DFT results

Compound & Symmetry & System & Functional & Remark & N_p↑ − N_p↓ in the atom's PAW sphere [electrons] \\
\hline
alpha-aluminum oxide & - & Cl substitutional on O complexed with a N substitutional on O, charge +1, spin 1/2, about C1 symmetry, nucleus: O with 4 Al at 1.86 to 2.00 Å, 2.64 Å from the atom with the most spin & hybrid DFT (HSE06) & - & 0.032 \\
HfO2 (hafnia) & No. 29 & C substitutional on O complexed with H at an interstitial site, charge 0, spin 1/2, on the O site with 3 Hf at a mean 2.10 Å, about C1 symmetry, nucleus: O with 4 Hf at 2.14 to 2.28 Å and 1 H at 2.34 Å, 2.73 Å from the atom with the most spin & hybrid DFT (HSE06) & this charge is never the stable one; the electron may be partly the host's own & 0.015 \\
monoclinic zirconium dioxide & - & Ru substitutional on Zr, charge +1, spin 3/2, about C1 symmetry, nucleus: O with 1 Ru at 1.87 Å and 2 Zr at 2.15 to 2.23 Å, 1.87 Å from the atom with the most spin & hybrid DFT (HSE06) & - & 0.155 \\
HfZrO4 (HZO) & No. 7 & F substitutional on O complexed with a Sr substitutional on Hf, polar orthorhombic phase, Hf and Zr in alternate (001) planes, charge 0, spin 1/2, on the O site with 2 Hf and 1 Zr at a mean 2.11 Å, about C1 symmetry, nucleus: O with 2 Hf at 2.12 to 2.19 Å, 1 O at 2.26 Å and 1 Zr at 2.26 Å, with the most spin & hybrid DFT (HSE06) & this charge is never the stable one; the defect's images may have set the spin's place & 0.434 \\